Computed values

Within r2SCAN+rVV10, the Co_5 cluster on a 1T-PtSe2 monolayer (lowest in energy among the heaped or upright isomers) is found to have a min. d(Co–Co), intracluster of 2.30 angstrom, a distance to the nearest surface Se atom of 2.33 angstrom, a Bader charge transfer from the cluster to the support (positive when the cluster loses electrons) of 1.25 e, a m_s of the cluster (Hirshfeld, net) of 10.2 μ_B and a cluster–substrate binding energy excluding the relaxation of the detached cluster (positive = bound) of 4.67 eV.
Within r2SCAN+rVV10, Co_6 adsorbed on O-for-N substituted TiN(111) (the next N layer fully replaced by O) (most stable of the structures adsorbed flat) (remark: an idealized termination) is found to have a min. d(Co–Co), intracluster of 2.23 angstrom, a distance to the nearest surface O atom of 1.92 angstrom, a Bader charge transfer from the cluster to the support (positive when the cluster loses electrons) of 2.32 e, a m_s of the cluster (Hirshfeld, net) of 14.2 μ_B and a cluster–substrate binding energy excluding the relaxation of the detached cluster (positive = bound) of 6.15 eV.